Computed values

monoclinic dilead molybdate (C2/m, monoclinic), temperature: 300 / Boltzmann equation in PET-MAD, on a structure that the potential relaxed and DFT didn't / mean width of the phonons, as a share of their frequency, at 300 K by the Boltzmann equation in a learned potential 25.43 %
Ag3AsSe4 (I-42m) / r2SCAN / magnetic moment 0.0 μB per atom
rhombohedral B$_{4}$BiHf$_{2}$O$_{12}$Tl (R-3, rhombohedral) / HSE06 / calculated band gap 4.9 eV
monoclinic Cs$_{2}$Hg$_{3}$SiTe$_{6}$ (C2/c, monoclinic) / HSE06 / calculated least direct gap 1.60 eV
trigonal AgLaMn$_{2}$O$_{9}$Sr$_{3}$ (P3, trigonal) / Boltzmann equation in r²SCAN+U / share of the lattice thermal conductivity that is tunnelling between modes at 300 K by the Boltzmann equation in r2SCAN+U 29.26 % / mean width of the phonons, as a share of their frequency, in r2SCAN+U at 300 K 2.7 %
tetragonal Be$_{2}$GeO$_{4}$ (I-4, tetragonal), (100) surface plane / r2SCAN / ionization energy 7.8 eV
orthorhombic AsBaMn$_{2}$O$_{8}$V (Ibca, orthorhombic) / r²SCAN+U / calculated band gap 2.7 eV
tetragonal AcKS$_{2}$ (P4/mmm, tetragonal) / r²SCAN+rVV10 / formation energy -2.0 eV per atom